First-principles data

Tl2TeS4 (C2/m) was studied in rev-vdW-DF2, where its ΔHf equals -0.10 eV per atom.